Calculations on monoclinic NiZr2Ge [P21/m, monoclinic] with SevenNet-0 (machine-learned potential) (remark: doubtful: it relaxed to a cell whose proportions differ from the given one's by over 8%) yield a compression modulus of 130 GPa.